DFT results

[DFT (LDA)] Mg2Cd2HgSeTe4 (space group C2, no. 5): hole effective mass (harmonic mean over directions) = 0.202 m_e